Simulation summary

crystal; case; theory; remark; result
BMe3 adsorbed on bare NiSi(010), in the setting Pnma, whose b is the shortest axis; molecular adsorption, coverage 0.89 nm⁻²; vdW-DF2; "not checked against measurements; the thin slab distorts; the surface is metastable, as it has a lower form"; binding energy to the surface (negative if bound) -0.34 eV
POF3/Co(0001) adsorption system; -; rev-vdW-DF2; "this method missed its lab check; some starts fell apart, so it may be short-lived"; "ΔE_ads (negative for stable adsorption) -0.33 eV; formation energy relative to H2O(g), PH3(g), HF(g) and H2(g) -2.07 eV"